Calculated properties

Within r²SCAN+SOC, La4Zn2Mg (space group R-3m) is found to have a density of states within about 0.2 eV of the Fermi level of 1.075 states/eV per atom. Within GFN1-xTB (tight binding), PbGe2Si5 (space group Pmm2) (at 8 GPa) is found to have a volume of 23 Å³/atom.